DFT results

MnFeIn2O6 (P-6m2); r2SCAN+U; gain of a spin spiral over the lowest collinear order: 9.4 meV per magnetic atom; twist of the spin spiral: 712 ° per nm; period of the spin spiral: 5 Å; angle from collinear of the spiral's nearest spins that turn: 60 °
SrMn2PtTe6 (C2/m); DFT-r2SCAN; energy of formation: -0.64 eV/atom
LaNbF7 (P2_1/c); r2SCAN+rVV10; density: 5.46 g/cm³; energy above competing phases: 1 meV/atom; cohesive energy: 5.75 eV/atom
Y2BiO5 (P2_1/c), spin-paired calculation; r2SCAN+rVV10; volume: 14.3 Å³/atom
Sn2(PO4)F (P4/nmm); r2SCAN+rVV10; volume: 16.1 Å³/atom
Co3Zn(110) surface (Fm-3m); DFT-r2SCAN; work function: 4.68 eV
Mg3Sb4S9 (C2/m); r2SCAN+rVV10; density: 4.02 g/cm³; energy above competing phases: 39 meV/atom; cohesive energy: 3.57 eV/atom
Ti3Mn3GeSi2 (P-62m), double counting: fixed, bands: r2scan, kelvin: 600; r2SCAN+DMFT at 600 K with a fixed double counting, paramagnetic; paramagnet's gap by DMFT: 0.0 eV
Mo4Co4Si7 (I4/mmm); DFT-r2SCAN; volume: 12.2 Å³/atom
ordered Na0.5Li1.5SrS2 (P3m1); r2SCAN+rVV10; shear modulus: 29 GPa; Young's modulus: 71 GPa
Fe2Al5Ge3 (Pmma); DFT-r2SCAN; volume: 16.5 Å³/atom
Cs4Li2Cu5AlF24 (P2/m); r2SCAN+U; volume: 14.3 Å³/atom